Calculated properties

| Crystal | Case | Functional | Remark | Result |
|---|---|---|---|---|
| a-SiO2 with a surface OH coverage of 4.1 per nm² | reaction O-H* + WF6 → O-WF5* + HF, 1.45 nm² slab cell, gas phase at 10 Pa | transition-state theory on r2SCAN+rVV10 | this method missed its lab check on sticking probabilities; one patch of a glass that a learned potential made; the slab has a lower form | base-10 logarithm of the per-site net rate in s⁻¹ at 150 °C, assuming no competing reactions -0.6; base-10 logarithm of the per-site net rate in s⁻¹ at 250 °C, assuming no competing reactions -0.7; base-10 logarithm of the per-site net rate in s⁻¹ at 350 °C, assuming no competing reactions -0.8; base-10 logarithm of the per-site net rate in s⁻¹ at 450 °C, assuming no competing reactions -0.8 |
| bare Cu(111) | reaction RuO4 → RuO3* + O* at a full inhibitor layer of 2,2,6,6-tetramethyl-3,5-heptanedione (enol) (bound by Hthd → C11H19O2* + ½ H2; 1.3 per nm²), less one molecule per cell,, 1.48 nm² cell, gas at 10 Pa | transition-state theory on r2SCAN+rVV10 | not checked against measurements; the inhibitors move aside, over an unknown barrier; the product can fall back, so it assumes a further step that takes 1 s; with estimated vibrations | base-10 logarithm of the per-site net rate in s⁻¹ at 150 °C, assuming no competing reactions -6.1; base-10 logarithm of the per-site net rate in s⁻¹ at 250 °C, assuming no competing reactions -4.8; base-10 logarithm of the per-site net rate in s⁻¹ at 350 °C, assuming no competing reactions -3.9 |
| bare W(110) | reaction MoO2Cl2 → MoOCl2* + O* at a full inhibitor layer of 3-hexyne (bound by hexyne → C6H9* + ½ H2; 3.4 per nm²), 1.48 nm² cell, gas at 10 Pa | transition-state theory on optB88-vdW//r2SCAN+rVV10 | not checked against measurements; from a constrained structure, not a true saddle; the top may be a constrained point on the way into the layer; with estimated vibrations | base-10 logarithm of the per-site net rate in s⁻¹ at 250 °C, assuming no competing reactions -0.6; base-10 logarithm of the per-site net rate in s⁻¹ at 400 °C, assuming no competing reactions -0.6; base-10 logarithm of the per-site net rate in s⁻¹ at 550 °C, assuming no competing reactions -0.6 |
| amorphous HfO2 with 6.7 OH per nm² | reaction OH* + MeSO3H → O3SMe* + H2O (MeSO3H = methanesulfonic acid), 1.19 nm² cell, gas at 10 Pa | transition-state theory on r2SCAN+rVV10 | this method missed its lab check on sticking probabilities; no saddle was found; one patch of a glass that a learned potential made; other bonds change too; with estimated vibrations | base-10 logarithm of the per-site net rate in s⁻¹ at 150 °C, assuming no competing reactions 4.4; base-10 logarithm of the per-site net rate in s⁻¹ at 250 °C, assuming no competing reactions 4.4; base-10 logarithm of the per-site net rate in s⁻¹ at 350 °C, assuming no competing reactions 3.4; base-10 logarithm of the per-site net rate in s⁻¹ at 450 °C, assuming no competing reactions 3.2 |
| hydroxylated (-111) surface of monoclinic ZrO2, with 4.5 bridging OH groups per nm² | reaction O-H* + Mo(MeCp)(CO)2(NO) → O-Mo(CO)2(NO)* + MeCpH (Mo(MeCp)(CO)2(NO) = dicarbonyl(methylcyclopentadienyl)(nitrosyl)molybdenum), 1.33 nm² slab cell, gas phase at 10 Pa | transition-state theory on rev-vdW-DF2//r2SCAN+rVV10 | this method missed its lab check on sticking probabilities; with estimated vibrations | base-10 logarithm of the per-site net rate in s⁻¹ at 150 °C, assuming no competing reactions -3.9; base-10 logarithm of the per-site net rate in s⁻¹ at 250 °C, assuming no competing reactions -3.5; base-10 logarithm of the per-site net rate in s⁻¹ at 350 °C, assuming no competing reactions -3.2; base-10 logarithm of the per-site net rate in s⁻¹ at 450 °C, assuming no competing reactions -3.0 |
| bare Ru(0001) slab | reaction HfCp(NMe2)3 → C11H22HfN3* + H* (by C-H scission; HfCp(NMe2)3 = (cyclopentadienyl)tris(dimethylamido)hafnium) at a full inhibitor layer of methanesulfonic acid (bound by MeSO3H → CH3SO3* + ½ H2; 5.7 per nm²), less one molecule per cell,, 1.57 nm² slab cell, gas phase at 10 Pa | transition-state theory on rev-vdW-DF2//r2SCAN+rVV10 | not checked against measurements; a product has no bond to the surface, and might desorb; assumes that the H is carried off; the inhibitors move aside, over an unknown barrier; with estimated vibrations | base-10 logarithm of the per-site net rate in s⁻¹ at 150 °C, assuming no competing reactions -13.5; base-10 logarithm of the per-site net rate in s⁻¹ at 250 °C, assuming no competing reactions -12.3; base-10 logarithm of the per-site net rate in s⁻¹ at 350 °C, assuming no competing reactions -11.4 |
| O-terminated TiN(111) with 1 ML O on the sites of the next N layer and H on 1/3 of the O atoms | reaction O-H* + AlMe2(OiPr) → O-AlMe2* + iPrOH (AlMe2(OiPr) = isopropoxodimethylaluminium), 0.93 nm² slab cell, gas phase at 10 Pa | transition-state theory on r2SCAN+rVV10 | this method missed its lab check on sticking probabilities; an upper limit; no saddle was found; with estimated vibrations | base-10 logarithm of the per-site net rate in s⁻¹ at 150 °C, assuming no competing reactions 4.4; base-10 logarithm of the per-site net rate in s⁻¹ at 250 °C, assuming no competing reactions 4.3; base-10 logarithm of the per-site net rate in s⁻¹ at 350 °C, assuming no competing reactions 4.3; base-10 logarithm of the per-site net rate in s⁻¹ at 450 °C, assuming no competing reactions 4.2 |
| bare Mo(110) slab | reaction [C5HF6O2]* + Mo(CO)6 → [C5HF6O2]Mo(CO)5* + CO at a full inhibitor layer of hexafluoroacetylacetone (enol) (bound by Hhfac → C5HO2F6* + ½ H2; 2.6 per nm²), 1.54 nm² slab cell, gas phase at 10 Pa | transition-state theory on optB88-vdW//r2SCAN+rVV10 | not checked against measurements; a higher saddle may lie on the way; an unconfirmed saddle; with estimated vibrations | base-10 logarithm of the per-site net rate in s⁻¹ at 150 °C, assuming no competing reactions -35.6; base-10 logarithm of the per-site net rate in s⁻¹ at 250 °C, assuming no competing reactions -29.2; base-10 logarithm of the per-site net rate in s⁻¹ at 350 °C, assuming no competing reactions -24.8 |
| a-Ta2O5 with a surface OH coverage of 4.7 per nm² | reaction O-[C4H12NSi]* + Hf(NMe2)4 → O-Hf(NMe2)3* + [C4H12NSi]NMe2 (Hf(NMe2)4 = tetrakis(dimethylamido)hafnium) at a full inhibitor layer of bis(dimethylamino)dimethylsilane (bound by SiMe2(NMe2)2 + H* → SiC4H12N* + C2H7N; 3.1 per nm²), less one molecule per cell,, 1.27 nm² slab cell, gas phase at 10 Pa | transition-state theory on ωB97M-V//r2SCAN+rVV10 | not checked against measurements; from a constrained structure, not a true saddle; one patch of a glass that a learned potential made; other bonds change too; the slab has a lower form; the true top may be higher; with estimated vibrations | base-10 logarithm of the per-site net rate in s⁻¹ at 150 °C, assuming no competing reactions -12.9; base-10 logarithm of the per-site net rate in s⁻¹ at 250 °C, assuming no competing reactions -11.7; base-10 logarithm of the per-site net rate in s⁻¹ at 350 °C, assuming no competing reactions -10.9 |
| amorphous Si3N4 surface with 4.3 NH2 nm⁻² and 4.3 NH nm⁻² | reaction [C4H10N]H* + HfCp(NMe2)3 → [C4H10N]Hf(C5H5)(NMe2)2* + HNMe2 (HfCp(NMe2)3 = (cyclopentadienyl)tris(dimethylamido)hafnium) at a full inhibitor layer of butylamine (bound by BuNH2 → C4H11N*; 1.7 per nm²), less one molecule per cell,, 1.16 nm² slab cell, gas phase at 10 Pa | transition-state theory on optB88-vdW//r2SCAN+rVV10 | not checked against measurements; its edge-sharing tetrahedra may be unusually reactive; one patch of a glass that a learned potential made; the slab has a lower form; with estimated vibrations | base-10 logarithm of the per-site net rate in s⁻¹ at 150 °C, assuming no competing reactions 3.3; base-10 logarithm of the per-site net rate in s⁻¹ at 250 °C, assuming no competing reactions 2.9; base-10 logarithm of the per-site net rate in s⁻¹ at 350 °C, assuming no competing reactions 1.9 |
| wurtzite-structure (B4) CoO(0001) with 5.7 bridging OH per nm², standing in for the native oxide of cobalt | reaction [C2H3O2]* + Hf(NMe2)4 → NMe2* + [C2H3O2]Hf(NMe2)3* (Hf(NMe2)4 = tetrakis(dimethylamido)hafnium) at a full inhibitor layer of acetic acid (bound by AcOH + OH* → C2H3O2* + H2O; 5.7 per nm²), less one molecule per cell,, 1.40 nm² slab cell, gas phase at 10 Pa | transition-state theory on HSE06-D3(BJ)//r2SCAN+rVV10 | not checked against measurements; from a constrained structure, not a true saddle; other bonds change too; the product can fall back, so it assumes a further step that takes 1 s; the top may be a constrained point on the way into the layer; with estimated vibrations | base-10 logarithm of the per-site net rate in s⁻¹ at 150 °C, assuming no competing reactions -26.9; base-10 logarithm of the per-site net rate in s⁻¹ at 250 °C, assuming no competing reactions -23.2; base-10 logarithm of the per-site net rate in s⁻¹ at 350 °C, assuming no competing reactions -21.5 |
| amorphous Al2O3 with 7.2 OH per nm² | reaction Mo(MeCp)(CO)2(NO) → Mo(MeCp)(CO)(NO)* + CO (Mo(MeCp)(CO)2(NO) = dicarbonyl(methylcyclopentadienyl)(nitrosyl)molybdenum) at a full inhibitor layer of acetylacetone (enol) (bound by Hacac + OH* → C5H7O2* + H2O; 3.6 per nm²), less one molecule per cell,, 1.11 nm² cell, gas at 10 Pa | transition-state theory on HSE06-D3(BJ)//r2SCAN+rVV10 | not checked against measurements; one patch of a glass that a learned potential made; the slab has a lower form; with estimated vibrations | base-10 logarithm of the per-site net rate in s⁻¹ at 150 °C, assuming no competing reactions -22.5; base-10 logarithm of the per-site net rate in s⁻¹ at 250 °C, assuming no competing reactions -18.7; base-10 logarithm of the per-site net rate in s⁻¹ at 350 °C, assuming no competing reactions -16.1 |